Simulation summary

HISS run on In5N4As (Imm2) finished: calculated band gap = 0.00 eV